First-principles data

r²SCAN gives As2LaPd5Rb2 (#63) a ΔEf of -0.68 eV atom⁻¹.
r²SCAN predicts that Pd5S2 (C2/c) has a ΔEf of -0.24 eV atom⁻¹.
r²SCAN predicts that Zr2GeSiAsTe (P4/nmm) has a ΔEf of -0.84 eV atom⁻¹.
r²SCAN predicts that BeCN2 (#119) has a ΔEf of -0.54 eV atom⁻¹.
r²SCAN gives Cd3O2S (Cc) a ΔEf of -1.02 eV atom⁻¹.
r²SCAN gives AsHf4Te7 (#156) a ΔEf of -0.92 eV atom⁻¹.
r²SCAN predicts that Zr3Ti4N8 (R-3m) has a ΔEf of -1.83 eV atom⁻¹.
r²SCAN predicts that N10Na2Zr7 (#11) has a ΔEf of -1.64 eV atom⁻¹.
r²SCAN predicts that M'-holmium tantalate has a ΔEf of -3.59 eV atom⁻¹.
r2SCAN+U gives Na4Mn11O24 (C2/m) a ΔEf of -1.90 eV atom⁻¹.
r2SCAN+rVV10 predicts that AuIn31P31I (R3m) has a ΔEf of -0.33 eV atom⁻¹.
r²SCAN gives NaCl-type holmium monoselenide a ΔEf of -1.99 eV atom⁻¹.
r2SCAN+rVV10 gives nickel phosphorus trisulfide (#12) a ΔEf of -0.43 eV atom⁻¹.
r2SCAN+rVV10 predicts that CsTbMo2O8 (Pccm) has a ΔEf of -2.69 eV atom⁻¹.
r2SCAN+rVV10 predicts that 1T-NbTe2 (P-3m1) has a ΔEf of -0.51 eV atom⁻¹.
r²SCAN predicts that AlCuS5Si2Te (#3) has a ΔEf of -0.68 eV atom⁻¹.